We ran DFT-PBEsol on Be2SnSiAs4 (I-4) (-1.6% biaxial strain in the (110) plane) (remark: without LO-TO splitting) and found that its highest-frequency Γ mode without LO–TO splitting is 585 1/cm.
When Lu2C3N6 (C2/m) is calculated with SevenNet-0 (machine-learned potential), the Hill shear modulus is 42.44 GPa, the isotropic Young's modulus in the Voigt–Reuss–Hill (VRH) scheme is 113.3 GPa, the Hill-averaged Poisson ratio is 0.335, the polycrystalline longitudinal elastic wave velocity v_l is 5.417 km s⁻¹, the polycrystalline transverse sound velocity is 2.698 km s⁻¹ and the Debye temperature derived from elastic moduli is 391.9 K.
When NiLaCa2Sr (P4/mmm) is calculated with PET-OMat-S (machine-learned potential) (remark: without LO-TO splitting), the highest-frequency Γ mode without LO–TO splitting is 186 1/cm.
We ran DFT-PBEsol on CrBaSO (P21/m) and found that its calculated density is 5.282 g cm⁻³, its ⟨d_NN⟩ is 2.240 angstrom, its unit-cell edge length a is 3.968 angstrom, its cell length b is 5.997 angstrom, its unit-cell parameter c is 6.574 angstrom and its β (conventional cell) is 107.4 degrees.
We ran DFT (r2SCAN) on Ru4NiPd3P4 (P-43m) and found that its E_f is -0.53 eV atom⁻¹.
We ran DFT (r2SCAN) on Zn3AuCu2La3Mg3 (Imm2) and found that its average distance d_avg from Au to the 8 nearest atoms is 3.059 angstrom.
When Ca2MgNAs (P4/mmm) is calculated with DFT (r2SCAN), the E_f is -1.16 eV atom⁻¹.
When Sn3Cu2Sc3 (P-62m) is calculated with AM05, the volume is 19.4 Å³ per atom.
We ran DFT-PBEsol on Ba4O3 (P-43m) and found that its polycrystalline longitudinal elastic wave velocity v_l is 3.260 km s⁻¹, its polycrystalline transverse sound velocity is 1.471 km s⁻¹ and its Debye temperature derived from elastic moduli is 157.1 K.
When RbCsH2Br4 (I422) (constrained to the CsRbH2Cl4 lattice) is calculated with vdW-DF3-opt2, the calculated band gap E_g is 4.56 eV.
When MnCaSi2O6 (R-3) (-3% uniaxial strain parallel to [11-20]) is calculated with hybrid DFT (HSE06), the unit-cell parameter c is 16.16 angstrom, the calculated density is 3.234 g cm⁻³, the ⟨d_NN⟩ is 1.705 angstrom, the shortest Ca–neighbor distance in the first coordination shell is 2.336 angstrom, the maximum first-shell Ca–neighbour separation r_max is 2.372 angstrom and the mean transverse strain ε_trans is 1.132 %. Experimentally, unstrained MnCaSi2O6 (johannsenite, C2/c) has a density of 3.56 g/cm³.
When AuMg2Ba (Cmcm) is calculated with hybrid DFT (HSE06), the lowest zone-center optical phonon frequency (negative if imaginary) is 49.96 1/cm.